Computed values

## tetragonal Ti2ReGa5(100) surface (P4/mmm, no. 123)
DFT-r2SCAN results
surface energy: 1.18 J/m2

## orthorhombic Li3TlGa2O6 (Cmc21, no. 36)
r2SCAN+rVV10 results
theoretical density: 5.69 g/cc
cohesion energy: 4.44 eV/atom

## rhombohedral PbSnP4N8 (R3m, no. 160)
r2SCAN+rVV10 results
bulk modulus B: 88 GPa

## rhombohedral PbCoMnF6(02-21) surface (R3, no. 146)
DFT-r2SCAN results
surface energy: 0.49 J/m2

## rhombohedral Sr6PbZr(BO3)6 (R-3, no. 148)
r2SCAN+rVV10 results
V/N: 13.0 Å^3/atom

## orthorhombic TlCuZrS3 (Cmcm, no. 63)
DFT-r2SCAN results
ΔEf: -1.18 eV/atom

## orthorhombic Yb3SiO (Pnma, no. 62)
r2SCAN+rVV10 results
ΔEf: -1.69 eV/atom

## hexagonal CoNi2(0001) surface (P63/mmc, no. 194)
DFT-r2SCAN results
remark: on (0001), next to Ni
r²SCAN co-adsorption energy of adjacent H2S fragments: -1.54 eV